DFT results

H2O* dissociation to OH* + H* on CO/Ru(0001) with 9.8 CO species/nm², periodic surface cell of 1.02 square nanometres by rev-vdW-DF2 (remark: this method missed its lab check on clean surfaces' barriers) → ETS − EIS, with the adsorbed reactant as initial state 1.36 eV, reverse activation barrier from the separately adsorbed products 1.32 eV, ETS(covered) − ETS(clean), both relative to the gas phase 0.08 eV
the reaction CHCHO* → CHCO* + H* on Ir(100) by RPBE//rev-vdW-DF2 (remark: the saddle has no imaginary mode on a rigid slab; the saddle is mainly another motion than the bond's breaking) → ETS − EIS, with the adsorbed reactant as initial state 0.50 eV
surface reaction N2H4(ads) → 2 NH2(ads) on Rh(211) with CH2CHCH2 preadsorbed at a coverage of 2.8 nm⁻², periodic surface cell of 1.07 square nanometres by RPBE//rev-vdW-DF2 → ETS − EIS, with the adsorbed reactant as initial state 0.41 eV, reverse activation barrier from the separately adsorbed products 1.79 eV, ETS(covered) − ETS(clean), both relative to the gas phase 0.94 eV
reaction Ru(acac)2(CO)2* → Ru(CH3C(O)CC(CH3)O)(acac)(CO)2* + H* on Al-terminated RuAl(100), acac: acetylacetonate by RPBE//rev-vdW-DF2 (remark: the barrier may be far too high, as the path may not begin at the reactant's lowest pose) → ETS − EIS, with the adsorbed reactant as initial state 1.65 eV
the reaction CHCHCHCH* → CHCHCCH* + H* on Hf/N-terminated HfN(100) by optB88-vdW//rev-vdW-DF2 (remark: the same calculation in rev-vdW-DF2 missed its lab check) → ETS − EIS, with the adsorbed reactant as initial state 1.32 eV
breakup of adsorbed acac into adsorbed CH3CCHC(CH3)O and adsorbed O on the Al-terminated NiAl(100) facet, acac: acetylacetonate by rev-vdW-DF2 (remark: this method missed its lab check) → ETS − EIS, with the adsorbed reactant as initial state 0.25 eV
the reaction CH3CNC(CH2)CH2* → CH2C(CH2)NCCH2* + H* on Co/Si-terminated CoSi2(110) by optB88-vdW//rev-vdW-DF2 (remark: the same calculation in rev-vdW-DF2 missed its lab check; the surface itself rearranges) → ETS − EIS, with the adsorbed reactant as initial state 0.68 eV
the reaction Cu(hfac)(vtms)* → Cu(vtms)* + hfac* on Al/Cu-terminated θ-CuAl2(101), hfac: hexafluoroacetylacetonate, vtms: vinyltrimethylsilane, SiC5H12 by optB88-vdW//rev-vdW-DF2 (remark: the same calculation in rev-vdW-DF2 missed its lab check) → ETS − EIS, with the adsorbed reactant as initial state 0.06 eV, ETS − E(gas-phase reactant) -2.42 eV
CH3CH2I(ads) → C2H5(ads) + I(ads) on Mo(110) at a F precoverage of 10.7 nm⁻², periodic surface cell of 1.12 square nanometres by rev-vdW-DF2 (remark: this method missed its lab check on clean surfaces' barriers; the layer has a lower arrangement that the search missed; the layer rearranges into a higher form than its reference, and a lower one may exist; further bonds break past the saddle) → ETS − EIS, with the adsorbed reactant as initial state 0.22 eV, ETS(covered) − ETS(clean), both relative to the gas phase 0.38 eV
reaction Al(N(CH3)2)(dmap)* → Al(dmap)* + N(CH3)2* on Al/Cu-terminated η2-CuAl(001) (axes b < c < a), dmap: 1-dimethylamino-2-propoxide by rev-vdW-DF2 (remark: this method missed its lab check) → ETS − EIS, with the adsorbed reactant as initial state 1.19 eV
H loss from SiH3Cl* to give SiH2Cl* and H* on the Si-terminated (110) facet of Mo3Si already carrying 17.7 F adatoms per nm², periodic surface cell of 1.35 square nanometres by r2SCAN+rVV10//rev-vdW-DF2 (remark: the same calculation in rev-vdW-DF2 missed its lab check on clean surfaces' barriers; the surface itself rearranges; the layer rearranges into a higher form than its reference, and a lower one may exist) → ETS − EIS, with the adsorbed reactant as initial state 3.31 eV, reverse activation barrier from the separately adsorbed products 1.54 eV, ETS − E(gas-phase reactant) 3.03 eV
reaction cyclo[C(CHCH)CHCHCHCH]* → CHCHCHCHCCHCH* on Ni/Si-terminated NiSi(010) (axes b < a < c) by optB88-vdW//rev-vdW-DF2 (remark: the same calculation in rev-vdW-DF2 missed its lab check) → ETS − EIS, with the adsorbed reactant as initial state 1.10 eV
SiF(CH3)2* → SiFCH3* + CH3* on Pt(111) by rev-vdW-DF2 (remark: this method missed its lab check) → ETS − EIS, with the adsorbed reactant as initial state 0.42 eV